DFT results

When Pb₃CdS₂Se₂ [R3m] (uniaxial [11-20] strain of -4.5%, laterally clamped) is calculated with r2SCAN, the calculated E_g (direct) is 0.813 eV. When Mg3Pd6Ag2Au [C2/m] (+0.8% biaxial strain in the (001) plane) is calculated with MVS, the mean density of states in a window of roughly ±0.4 eV centred on E_F is 0.297 states/eV per atom.